Computed values

Crystal; Symmetry; System; Functional; Remark; Result; experiment
Ba2ZrO4; Pnma; -; r2SCAN+rVV10; -; formation energy per atom -3.24 eV/atom; -
monoclinic Ti₂VO₆; #12; -; r2SCAN+rVV10; -; atomic volume 11.2 Å3/atom; -
tetragonal KGaGeSe₄; #82; -; r2SCAN+rVV10; -; "ρ 3.98 g/cc; cohesive energy per atom 3.41 eV/atom"; KGaGeSe4 (monoclinic): density 4.136 g/cm³ (calculated from X-ray cell)
orthorhombic BaMg₅Ge₃; #63; -; HSE; -; theoretical E_gap 0.00 eV; -
HfZrI8; P2; -; r²SCAN; -; B0 6 GPa; -
Ti8O2N3; C2/m; -; r²SCAN; -; theoretical E_gap 0.00 eV; -
monoclinic HfTi₃O₈; #13; -; HSE; -; theoretical direct gap Eg^dir 4.72 eV; -
rhombohedral Zn₁₅Hf₁₆OsO₄₈; #146; (112̄0) facet; r²SCAN; may be polar; surface energy σ 1.65 J m⁻²; -